At the r²SCAN with half a core hole level, an O atom (neighbours Ga at 1.85 Å (which has 4 O), Ga at 1.90 Å (4 O), In at 2.16 Å (6 O)) in underdense amorphous InGaZnO₄ of density 5.53 g/cm³ (defect-free, quenched sample 2, 1 eV broadening, energy scale calibrated to ZnO's measured peak) (remark: not checked against measurements; a learned potential made the glass) shows a peak absorption cross section at the oxygen K edge (1st peak out of 4) of 1.27 Mb, an O K-edge XAS peak cross-section (peak 2 of 4) of 1.28 Mb, an O K-edge absorption cross section at the 3rd of 4 peaks of 0.91 Mb and an O K-edge NEXAFS peak height (absolute cross section, 4th of 4 peaks) of 0.47 Mb.
At the rev-vdW-DF2 level, the band of the Si-O stretch of OH bonded to Si (mixed with the motion of the slab's own bonds; the lower in wavenumber of 2 such; one mode per cell) at the reacting site after the step O-H* + Hf(NEtMe)4 → O-Hf(NEtMe)3* + HNEtMe on amorphous SiO₂ with 4.1 OH/nm² (1.5 nm² cell) (remark: not checked against measurements; one small patch, and a learned potential made the glass; the product may have lower forms) shows an infrared intensity I⊥ (per cell, field perpendicular to the surface plane) of 4.7 km/mol.